Simulation summary

Task: estimate the r2SCAN result for Hf₀.₅Zr₀.₅O₂:Ce (Pca2₁, Ce on 12.5% of cation sites) ((111) film under +2% biaxial strain, one quasirandom Hf₁₄Zr₁₄Ce₄O₆₄ supercell, lowest of the unconstrained polarization-reversal paths found, 32 f.u. reversed) (remark: not checked against measurements).
Answer: energy barrier for polarization reversal 17.4 meV per formula unit

Q: What does LDA give for polar orthorhombic (Pca21) ZrO₂ with Mg on 3.12% of the cation sites and Nb on 6.25% of the cation sites (zero external stress, single Zr₂₉Nb₂MgO₆₄ SQS cell, concerted ferroelectric switching by O migration across the cation layers via Pbcm) (remark: not checked against measurements)?
A: The energy barrier for polarization reversal is 125.4 meV per formula unit, the energy difference between the reversed and initial states at fixed dopant positions is -1.2 meV per formula unit and the half of the polarisation reversal 2P_s along the c-axis is 66.7 μC/cm2.

Q: What does HSE06 on r2SCAN+rVV10 geometries give for Ca-Ge co-doped wurtzite AlN with 25% Ca and 25% Ge on the cation sites (zero stress, single Al₂₄Ca₁₂Ge₁₂N₄₈ SQS, homogeneous polarization switching via the nonpolar h-BN-like phase) (remark: not checked against measurements)?
A: The energy barrier for polarization reversal is 303.8 meV per formula unit.

Q: What does PBEsol give for wurtzite Al0.67Sc0.33N with Ca on 4.17% of the cation sites and Ti on 4.17% of the cation sites (stress-free, one quasi-random Al28Sc16Ti2Ca2N48 cell, uniform polarization reversal through the layered hexagonal structure) (remark: not checked against measurements; probably an upper bound)?
A: The energy barrier for polarization reversal is 43.9 meV per formula unit.

Q: What does LDA give for wurtzite AlN with Ga on 8.33% of the cation sites and La on 8.33% of the cation sites (stress-free, one quasi-random Al40Ga4La4N48 cell, lowest unconstrained path found for polarization reversal in 48 formula units) (remark: not checked against measurements)?
A: The energy barrier for polarization reversal is 69.5 meV per formula unit.

Task: estimate the LDA result for polar orthorhombic (Pca21) ZrO2 with La on 6.25% of the cation sites and H on 3.12% of the anion sites (stress-free, one quasi-random Zr30La2O62H2 cell, lowest unconstrained path found for polarization reversal in 32 formula units) (remark: not checked against measurements).
Answer: energy barrier for polarization reversal 35.9 meV per formula unit

Q: What does r2SCAN give for polar orthorhombic Hf₀.₅Zr₀.₅O₂ (space group Pca2_1) with 6.25% of the cations replaced by Y and 3.12% of the anions replaced by H (no applied stress, one quasirandom Hf₁₅Zr₁₅Y₂O₆₂H₂ supercell, single-domain homogeneous reversal by way of the T phase (P4_2/nmc)) (remark: not checked against measurements)?
A: The energy barrier for polarization reversal is 56.1 meV per formula unit, the energy difference between the reversed and initial states at fixed dopant positions is 19.0 meV per formula unit and the half of the polarisation reversal 2P_s along the c-axis is 47.9 μC/cm2.

Q: What does r2SCAN+rVV10 give for polar orthorhombic (Pca21) Hf₀.₅Zr₀.₅O₂ with Al on 12.5% of the cation sites and Mo on 6.25% of the cation sites (zero stress, single Hf₁₃Zr₁₃Al₄Mo₂O₆₄ SQS cell, homogeneous polarization switching with polar and spacer layers interchanged) (remark: not checked against measurements; another path to the same state is lower)?
A: The energy barrier for polarization reversal is 19.4 meV per formula unit.

Q: What does r2SCAN+rVV10 give for polar orthorhombic (Pca21) ZrO₂ with In on 6.25% of the cation sites and compensating vacancies on 1.56% of the O sites (biaxially strained (-2%) (001) film, single Zr₃₀In₂O₆₃ SQS, coherent polarization reversal through the tetragonal structure) (remark: not checked against measurements)?
A: The energy barrier for polarization reversal is 30.7 meV per formula unit, the energy difference between the reversed and initial states at fixed dopant positions is -1.1 meV per formula unit and the half of the polarisation reversal 2P_s along the c-axis is 55.6 μC/cm2.

Task: estimate the LDA result for Y-doped ferroelectric HfO₂ (Pca21, 6.25% cation substitution, 1.56% of O sites vacant for charge compensation) with dopants filling adjacent (001) cation planes one after another (stress: 0, cell: Hf₃₀Y₂O₆₃, polarization switching: homogeneous, path: via tetragonal) (remark: not checked against measurements).
Answer: energy barrier for polarization reversal 64.0 meV per formula unit and energy difference between the reversed and initial states at fixed dopant positions 17.4 meV per formula unit

Task: estimate the r2SCAN+rVV10 result for wurtzite AlN with Sr on 25% of the cation sites and Sn on 25% of the cation sites (stress-free, one quasi-random Al24Sr12Sn12N48 cell, uniform polarization reversal through the layered hexagonal structure) (remark: not checked against measurements).
Answer: energy barrier for polarization reversal 278.0 meV per formula unit, energy difference between the reversed and initial states at fixed dopant positions -7.4 meV per formula unit and half of the polarisation reversal 2P_s along the c-axis 105.9 μC/cm2

Task: estimate the PBEsol result for ZrO₂ in the polar orthorhombic phase (space group Pca2_1, No. 29) with uncompensated V_O on 1.56% of O sites ((111) film, +2% biaxial, Zr₃₂O₆₃ cell, uniform reversal (polar and spacer layers interchange)) (remark: not checked against measurements).
Answer: energy barrier for polarization reversal 30.4 meV per formula unit, energy difference between the reversed and initial states at fixed dopant positions 7.7 meV per formula unit and half of the polarisation reversal 2P_s along the c-axis 49.4 μC/cm2